Simulation summary

compound  symmetry  system  theory  remark  result
TiVInC  P6<sub>3</sub>mc, no. 186  neutral C monovacancy (v<sub>C</sub>), 32-atom cell  DFT (r2SCAN)  -  mean outward shift of the defect site's first shell of neighbours 0.035 Å; largest shift of a host atom 0.041 Å
Cs<sub>4</sub>Cu<sub>2</sub>SbBi  Amm2, no. 38  Mg at the Cu position (Mg<sub>Cu</sub>), 1 in 8  hybrid DFT (HSE06)  doubtful: the cells may be in different spin or electronic states, so their differences needn't come from the stated change  calculated widest gap near the Fermi level 1.235 eV; calculated gap between filled and empty levels 0.000 eV